Computed values

Crystal  Space group  System  Functional  Remark  Adsorption energy of CO by BEEF-vdW [eV]
Li2AuGe  F-43m  (111) surface  BEEF-vdW, on RPBE's structures  relaxed again to a volume 8% larger than its try's  -0.52
Pt2Ge3  Pnma  (410) surface  BEEF-vdW, on RPBE's structures  -  -0.88
(11-21)-oriented Fe2P-type Pt2Ge surface  -  -  BEEF-vdW, on RPBE's structures  -  -1.48
(10-11)-oriented AlB2-type NbB2 surface  #191  -  BEEF-vdW, on RPBE's structures  -  -1.18
(0 0 1)-oriented Zr4BN2 surface  #12  slab: large  BEEF-vdW, on RPBE's structures  -  -2.42
(1 0 -1)-oriented Zr2TaC2 surface  #15  -  BEEF-vdW, on RPBE's structures  -  -3.52
(11-21)-oriented C40 NbSi2 surface  -  -  BEEF-vdW, on RPBE's structures  -  -1.49
(1 0 1)-oriented Pt3Ge surface  #140  -  BEEF-vdW, on RPBE's structures  -  -1.53
(0 0 1)-oriented Sr2Rh3P3 surface  #71  -  BEEF-vdW, on RPBE's structures  -  -1.34